Calculated properties

Calculations on the vacancy-copper pair (V<sub>Zn</sub>–Cu<sub>Zn</sub>) in wurtzite zinc monoxide [P6<sub>3</sub>mc] (charge -2, spin 1/2, about Cs symmetry, nucleus: Zn with 4 O at 1.94 to 1.97 Å, 3.29 Å from the atom with the most spin) with HSE06 (remark: the isotropic part lacks core polarization) yield a principal ⁶⁷Zn hyperfine value (smallest in size) of -0.82 MHz, a principal ⁶⁷Zn hyperfine value (middle in size) of -1.35 MHz and a principal ⁶⁷Zn hyperfine value (largest in size) of -1.44 MHz.